Computed values

MoVPt2Se8 (space group P2) by r2SCAN+rVV10 (remark: doubtful) -> lattice constant a 5.973 Å, lattice constant b 6.940 Å, lattice constant c 6.223 Å, density 7.524 g/cm³, mean distance to the nearest neighbour 2.463 Å, β of the conventional cell 90.15 °
MgHfNi4 (space group F-43m), neutral Hf-on-Mg antisite, 24-atom cell, from the pure elements by SevenNet-l3i5 (machine-learned potential) -> formation energy -0.27 eV
MgYAu2 (space group P6_3/mmc), (10-10) facet, 4.0 Å thin film by HSE06 (remark: doubtful: it includes the strain energy of another functional's geometry) -> surface energy 1.35 J/m2
Ti2Al2Hf2C5 (space group R-3m), Si_C defect (5-fold site), on 1 of 15 sublattice sites by PBEsol (remark: doubtful: the cells may differ in a second way, such as a distortion that only some of them made, so their differences needn't come from the stated change) -> density of states within about 0.4 eV of the Fermi level 0.295 states/eV per atom
SrCu2Al3 (space group Cmcm) by HSE06 -> density of states within about 0.4 eV of the Fermi level 0.177 states/eV per atom
Sr3TaGa2O9 (space group P-3m1), Si substituting for Ga, 1 in 4 by LDA (remark: doubtful: it includes the strain energy of another functional's geometry) -> substitution energy -4.75 eV
Mg3NiIn3Ge2 (space group P-62m) by MACE-MPA-0 (machine-learned potential) (remark: without LO-TO splitting) -> highest zone-center phonon 194 cm-1
3R-ScCuO2, Cd_Cu defect, on 1 of 7 sublattice sites by PBEsol (remark: doubtful) -> net spin moment of the cell 0.476 μB, largest spin moment on one atom 0.052 μB
HP3-silicon disulfide, Sn_Si defect, on 1 of 16 sublattice sites by DSH -> calculated widest gap near the Fermi level 4.752 eV, calculated gap between filled and empty levels 4.752 eV
ordered GaAs0.25Sb0.75 (space group P-4m2), neutral Sb_As defect, 32-site supercell, all Δμ = 0 relative to the elemental phases by r2SCAN -> formation energy 0.29 eV
BaLa4 (space group I4/mmm), (101) facet, 3.7 Å thin film by r2SCAN+SOC -> work function 2.79 eV
Mo6PtGa (space group Pm-3), neutral Pt vacancy, 32-atom cell, from the pure elements by revTPSS (remark: doubtful: it includes the strain energy of another functional's geometry) -> formation energy 4.63 eV
Y5SnTe4 (space group I4/m), neutral Y-on-Te antisite, 30-atom cell, from the pure elements by r2SCAN -> formation energy 5.73 eV
AgCu (space group P2_1/m), (001) facet, 6.0 Å thin film by r2SCAN -> mean distance to the nearest neighbour 2.527 Å, distance between the film's outermost nuclei 4.372 Å, shortest distance between two atoms 2.436 Å
ScFeCo2Sb2 (space group Pmn2_1) by PBEsol -> density of states within about 0.4 eV of the Fermi level 0.506 states/eV per atom, spin polarisation near the Fermi level 40.04 %, largest spin moment on one atom 2.696 μB
Ca3NbN3 (space group Cmcm) by WC -> calculated widest gap near the Fermi level 0.519 eV, calculated gap between filled and empty levels 0.519 eV